Simulation summary

When orthorhombic Cd2AlSbSe2 (space group Imm2) is calculated with r²SCAN, the electron effective mass is 0.12 m_e.